DFT results

r2SCAN+SOC gives Sn_Zn in Mg3Y3AgCuZn [P3] (1 in 6) an average DOS within approximately ±0.4 eV of the Fermi level of 0.749 states/eV per atom. PBEsol predicts that Mo_i⁰ in K2MoO3S [C2/m] (28-atom cell) (remark: doubtful: two programs disagree under PBEsol) has a highest spin moment of any atom of 1.006 Bohr magnetons. PBEsol gives V_Sr⁰ in Sr2AlNbO6 [I4/m] (40-atom cell) an average displacement of first-nearest-neighbor atoms away from the defect site of 0.065 angstrom and a greatest distance moved by any host atom of 0.163 angstrom. WC gives the (001) surface of K3WS4 [I-43m] (11.4 Å film) (remark: doubtful) an average DOS within approximately ±0.2 eV of the Fermi level of 0.728 states/eV per atom. PBEsol predicts that W_Ir in L12 TiIr3 [Pm-3m] (4.17% W) has a lattice constant a of 3.842 angstrom, a mean distance between the dopant and its 12 nearest neighbours of 2.734 angstrom and a per-atom volume change ΔV/V_0 of 0.692 %. PBEsol predicts that V_K⁰ in K2HfTaO6 [Fm-3m] (40-atom cell, from the pure elements) has a ΔE_f of 4.7 eV. SCAN+rVV10 gives Cl_I (3-fold site) in CsTlI4 [P2_1/c] (1 in 16) a substitutional energy of -0.4 eV. PBEsol predicts that Heusler MnPd2Sn(110) surface (8.9 Å film) has an average DOS within approximately ±0.2 eV of the Fermi level of 0.521 states/eV per atom and a highest spin moment of any atom of 4.182 Bohr magnetons. HSE06 gives W4Mo4SeSTe14 [P1] a theoretical band gap of 1.1 eV. PBEsol gives a (10-10) film of Hf2ZnC (about 8 Å thick (on the ordered crystal's own axes)) a theoretical band gap of 0.0 eV. r2SCAN predicts that a sheet of Hf2TiTe6 (remark: doubtful) has an average DOS within approximately ±0.4 eV of the Fermi level of 0.282 states/eV per atom. v2-sregTM gives Nb6WIr [Amm2] an average DOS within approximately ±0.4 eV of the Fermi level of 0.691 states/eV per atom. optB88-vdW gives a sheet of Sb2Te3 [P-3m1] (2 layers) a theoretical direct band gap of 0.583 eV. HISS predicts that the (11-20) surface of BaNi3 [R-3m] (6.1 Å film) has a theoretical band gap of 0.0 eV. HISS predicts that Sc15WSi32 [P1] has an average DOS within approximately ±0.4 eV of the Fermi level of 0.273 states/eV per atom. r2SCAN gives Li3CeBiAs [C2/m] (remark: doubtful: it includes the strain energy of another functional's geometry) an E_f of -0.9 eV/atom. r2SCAN predicts that Ba2Pd6GeAs [R-3m] has an E_f of -0.7 eV/atom. r2SCAN predicts that Ir_Ti (6-fold site) in TiO [P-62m] (1 in 18) has an average DOS within approximately ±0.4 eV of the Fermi level of 0.187 states/eV per atom. SevenNet-0 (machine-learned potential) predicts that the (110) surface of Mg2TaN3 [C2/c] (5.0 Å film) has a surface energy σ of 1.3 J/m². PBEsol gives Sn4SeTe3(010) surface [P2/c] (8.8 Å film) an avg. NN distance r_NN of 2.896 angstrom, a film thickness measured between the outermost atomic centers of 6.763 angstrom and a shortest interatomic distance of 2.778 angstrom. GW (G0W0 from r2SCAN) gives Te_I (next to 4 K and 2 Na) in K3Na2I5 [Immm] (1 in 15) (remark: doubtful) a theoretical largest energy gap near the Fermi level of 2.611 eV. MACE-MPA-0 (machine-learned potential) gives Ca3Bi3As2PS3 [Cm] a bulk modulus K of 49 GPa. PBEsol predicts that Hf_Zr (site 3 of 3) in ScZr5Ru4 [P4/mmm] (1 in 20) has an average DOS within approximately ±0.4 eV of the Fermi level of 0.766 states/eV per atom. r2SCAN predicts that Ge_Sc⁰ (8-fold site) in Sc3Ge4 [Cmcm] (42-atom cell, Sc-rich) has a ΔE_f of 5.2 eV.